formula	space group	system	method	remark	result
Ca4Se3	R-3m, #166	biaxially strained by +1% in the (11-20) plane	LDA	-	average DOS within approximately ±0.2 eV of the Fermi level 0.192 states/eV per atom
LiTa3O8	P21/c	-	r²SCAN	-	mean radius of the first coordination shell around the tantalum site 1.986 angstrom
C7H13Cl2N	P212121, #19	-	PET-OMAD-S+D3(BJ) (machine-learned potential)	without LO-TO splitting	highest phonon wavenumber at q = 0 (without LO–TO splitting) 3042 1/cm
SrBF5	Pmn21, #31	-	HSE12	-	calculated minimum vertical band gap 10.71 eV; median optical transition energy 20.63 eV